crystal & symmetry & functional & hole conductivity effective mass (directional harmonic mean) [m_0] \\
\hline
SnGeS₂ & R3m & GLLB-SC & 0.225 \\